Computed values

Task: estimate the r2SCAN meta-GGA result for Ba3MgSn3 in No. 12.
Answer: Ba 5p orbital occupancy per atom 6.0, occupied Ba 5p band centre relative to E_F -14.37 eV, Sn 5s orbital occupancy per atom 1.7, occupied Sn 5s band centre relative to E_F -7.25 eV, Sn 5p orbital occupancy per atom 3.8 and occupied Sn 5p band centre relative to E_F -1.89 eV

Q: What does r2SCAN meta-GGA give for U3Si2C2 in No. 139?
A: The C 2p orbital occupancy per atom is 3.0 and the occupied C 2p band centre relative to E_F is -3.09 eV.

Task: estimate the r²SCAN+rVV10 result for C11H20N2O4 in No. 2.
Answer: N 2p orbital occupancy per atom 3.3 and mean energy of the filled nitrogen 2p states measured from the valence band edge -4.00 eV

Task: estimate the r2SCAN meta-GGA result for PtZnBi in No. 216.
Answer: Bi 6p orbital occupancy per atom 3.5 and occupied Bi 6p band centre relative to E_F -3.74 eV

Task: estimate the r2SCAN meta-GGA result for Sc4Ag2In5 in No. 10.
Answer: In 5p orbital occupancy per atom 2.4 and occupied In 5p band centre relative to E_F -2.69 eV

Task: estimate the r2SCAN meta-GGA result for Ba3GaGe3 in No. 44.
Answer: Ge 4s orbital occupancy per atom 1.5, occupied Ge 4s band centre relative to E_F -8.44 eV, Ge 4p orbital occupancy per atom 3.5 and occupied Ge 4p band centre relative to E_F -2.40 eV

Q: What does r2SCAN meta-GGA give for Mg4AuSn in R-3m?
A: The Au 5d orbital occupancy per atom is 9.8, the occupied Au 5d band centre relative to E_F is -5.08 eV, the Sn 5s orbital occupancy per atom is 1.7, the occupied Sn 5s band centre relative to E_F is -7.48 eV, the Sn 5p orbital occupancy per atom is 4.5 and the occupied Sn 5p band centre relative to E_F is -2.13 eV.

Task: estimate the r2SCAN meta-GGA result for LaNi4In6 in No. 121.
Answer: In 5s orbital occupancy per atom 1.2, occupied In 5s band centre relative to E_F -5.56 eV, In 5p orbital occupancy per atom 2.1 and occupied In 5p band centre relative to E_F -2.98 eV

Task: estimate the r²SCAN+U result for KAg2FeV2O8 in No. 147.
Answer: K 3p orbital occupancy per atom 6.0, mean energy of the filled potassium 3p states measured from the valence band edge -11.91 eV, Ag 4d orbital occupancy per atom 9.8, mean energy of the filled silver 4d states measured from the valence band edge -1.43 eV, Fe 3d orbital occupancy per atom 5.6 and mean energy of the filled iron 3d states measured from the valence band edge -6.18 eV

Task: estimate the r2SCAN meta-GGA result for YAg6Sn6 in Immm.
Answer: Y 4d orbital occupancy per atom 2.2, occupied Y 4d band centre relative to E_F -2.49 eV, Ag 4d orbital occupancy per atom 9.8, occupied Ag 4d band centre relative to E_F -5.46 eV, Sn 5s orbital occupancy per atom 1.6 and occupied Sn 5s band centre relative to E_F -7.43 eV

Task: estimate the r2SCAN meta-GGA result for SrSc4O6 in No. 63.
Answer: Sc 3d orbital occupancy per atom 1.5, occupied Sc 3d band centre relative to E_F -5.04 eV, O 2p orbital occupancy per atom 5.0 and occupied O 2p band centre relative to E_F -6.34 eV

Task: estimate the r2SCAN meta-GGA result for Lu2Mo3Si4 in No. 62.
Answer: Lu 5d orbital occupancy per atom 2.4, occupied Lu 5d band centre relative to E_F -3.20 eV, Lu 4f orbital occupancy per atom 14, occupied Lu 4f band centre relative to E_F -4.58 eV, Mo 4d orbital occupancy per atom 5.5 and occupied Mo 4d band centre relative to E_F -2.65 eV

Task: estimate the r2SCAN meta-GGA result for Zr3NiIr2Ga3 in No. 189.
Answer: Ga 4s orbital occupancy per atom 1.2, occupied Ga 4s band centre relative to E_F -6.89 eV, Ga 4p orbital occupancy per atom 2.4 and occupied Ga 4p band centre relative to E_F -3.02 eV

Task: estimate the r2SCAN meta-GGA result for TlCaIO6 in P-31c.
Answer: O 2p orbital occupancy per atom 5.0 and mean energy of the filled oxygen 2p states measured from the valence band edge -2.20 eV

Task: estimate the r2SCAN meta-GGA result for Mn2Au3 in No. 12.
Answer: Mn 3d orbital occupancy per atom 5.5, occupied Mn 3d band centre relative to E_F -3.50 eV, Au 5d orbital occupancy per atom 9.7 and occupied Au 5d band centre relative to E_F -4.96 eV

Task: estimate the r2SCAN meta-GGA result for Y2Sc3Ga4 in No. 14.
Answer: Y 4d orbital occupancy per atom 2.0, occupied Y 4d band centre relative to E_F -1.59 eV, Sc 3d orbital occupancy per atom 1.7, occupied Sc 3d band centre relative to E_F -1.27 eV, Ga 4s orbital occupancy per atom 1.2 and occupied Ga 4s band centre relative to E_F -6.16 eV